HSE06 run on ZrRh2Cu (P4/mmm, no. 123) finished: density of states within about 0.4 eV of the Fermi level = 0.479 states/eV per atom
r2SCAN run on CrTi2ZrN4 (I4/mmm), neutral Ti vacancy, 32-atom cell finished: density of states within about 0.4 eV of the Fermi level = 0.380 states/eV per atom, spin polarisation near the Fermi level = 13.94 %, net spin moment of the cell = 10.83 μB, largest spin moment on one atom = 2.838 μB
SOGGA run on SrCa2LaNi (P4/mmm, no. 123), neutral point defect V_Ni, 30-atom cell finished: density of states within about 0.4 eV of the Fermi level = 1.021 states/eV per atom
PBEsol run on Ge4C (P-1, no. 2) finished: density of states within about 0.4 eV of the Fermi level = 0.087 states/eV per atom
GAM run on Ti3B2 (P4/mbm, no. 127), neutral point defect V_B, 30-atom cell finished: density of states within about 0.4 eV of the Fermi level = 0.957 states/eV per atom
HSE06 run on Pt2In3 (P-3m1, no. 164), point defect Fe_In (6-fold site), 5.56% Fe finished: density of states within about 0.4 eV of the Fermi level = 0.228 states/eV per atom, spin polarisation near the Fermi level = -12.15 %, net spin moment of the cell = 3.731 μB, largest spin moment on one atom = 3.582 μB
PBEsol run on LuAuSi (P-6m2, no. 187), point defect Ge_Si, 1 in 8 finished: density of states within about 0.4 eV of the Fermi level = 0.259 states/eV per atom
PBEsol run on AlB7P6As2 (P3m1), neutral P vacancy (site 3 of 6), 48-atom cell finished: density of states within about 0.4 eV of the Fermi level = 0.225 states/eV per atom
AM05 run on Y3RhGa3Si2 (P31m), neutral Y interstitial, 27-atom cell finished: density of states within about 0.4 eV of the Fermi level = 0.400 states/eV per atom
r2SCAN run on Ti3TaIn2C2 (P3m1, no. 156), point defect W_Ta, 1 in 4 finished: density of states within about 0.4 eV of the Fermi level = 0.336 states/eV per atom
PBEsol run on TaIr (Pmma, no. 51), point defect Sb_Ta (site 1 of 2), 1 in 12 finished: density of states within about 0.4 eV of the Fermi level = 0.731 states/eV per atom
rSCAN run on V4C3Si (P63/mmc, no. 194), point defect Ta_V (6-fold site), 12.5% Ta finished: density of states within about 0.4 eV of the Fermi level = 0.593 states/eV per atom
r2SCAN run on ZrCuSi2 (P4/nmm, no. 129) finished: density of states within about 0.4 eV of the Fermi level = 0.342 states/eV per atom
r²SCAN+SOC run on PtZn (Pmmn) finished: density of states within about 0.4 eV of the Fermi level = 0.320 states/eV per atom
r²SCAN+SOC run on Ti3Ag3S8 (R-3m, no. 166), neutral point defect Xe_i, 28-atom cell (remark: doubtful: the average over energy may be far from the value at the Fermi level itself, and can even change the other way) finished: density of states within about 0.4 eV of the Fermi level = 0.302 states/eV per atom
HSE06 run on A15 V3Ir (Pm-3n), As substituting for Ir, 1 in 8 finished: density of states within about 0.4 eV of the Fermi level = 0.509 states/eV per atom
PBEsol run on TiMo5Al2 (P-4m2, no. 115), point defect Zn_Al, 12.5% Zn finished: density of states within about 0.4 eV of the Fermi level = 0.714 states/eV per atom
LDA run on MoPtNi4 (F-43m, no. 216), point defect Zn_Ni, 1 in 16 finished: density of states within about 0.4 eV of the Fermi level = 1.005 states/eV per atom
r2SCAN run on ordered Zr0.5Ti0.5NbN2 (P3m1, no. 156), neutral point defect V_Ti, 32-atom cell finished: density of states within about 0.4 eV of the Fermi level = 0.322 states/eV per atom
HSEsol run on Y2Ga2Se (R-3m, no. 166), point defect I_Se, 1 in 7 finished: density of states within about 0.4 eV of the Fermi level = 0.182 states/eV per atom
r2SCAN run on CaNi2SiAs (I4mm, no. 107), neutral point defect As_i, 25-atom cell finished: density of states within about 0.4 eV of the Fermi level = 0.436 states/eV per atom
M06-SX run on ThSi2-type YSi2 (I41/amd) finished: density of states within about 0.4 eV of the Fermi level = 0.339 states/eV per atom
PBEsol run on TiMoPd6 (Pmm2), neutral Pd vacancy (site 4 of 4), 32-atom cell finished: density of states within about 0.4 eV of the Fermi level = 0.700 states/eV per atom
BLYP run on Zr5Ir3 (P63/mcm, no. 193) finished: density of states within about 0.4 eV of the Fermi level = 0.869 states/eV per atom
PBEsol run on PbO2 (Pnma), Li substituting for Pb, 1 in 8 finished: density of states within about 0.4 eV of the Fermi level = 0.901 states/eV per atom
r²SCAN+SOC run on ScAuZnIn (F-43m, no. 216), point defect Hg_Zn, 1 in 8 finished: density of states within about 0.4 eV of the Fermi level = 0.328 states/eV per atom
HSE06 run on NbMoW2 (Imm2, no. 44) finished: density of states within about 0.4 eV of the Fermi level = 0.340 states/eV per atom, energy of mixing from NbMo3 and NbW3 in the Immm structure = 11.93 meV/atom
r²SCAN+rVV10 run on Mo3Pd13 (Amm2, no. 38), point defect Ni_Pd (site 1 of 7), 1 in 26 finished: density of states within about 0.4 eV of the Fermi level = 0.856 states/eV per atom
HSE06 run on MoPtPdNi (P4mm, no. 99), neutral point defect V_Mo, 32-atom cell finished: density of states within about 0.4 eV of the Fermi level = 0.587 states/eV per atom
PBEsol run on BaYPt2P2 (P-3m1, no. 164), neutral point defect V_Y, 24-atom cell finished: density of states within about 0.4 eV of the Fermi level = 0.543 states/eV per atom
r2SCAN run on Ru8PtRh3 (C2), far pair finished: density of states within about 0.4 eV of the Fermi level = 1.002 states/eV per atom, interaction energy of the pair (negative for attraction) = 0.125 eV
r²SCAN+SOC run on Hf4Mn (I4/m, no. 87) finished: density of states within about 0.4 eV of the Fermi level = 0.907 states/eV per atom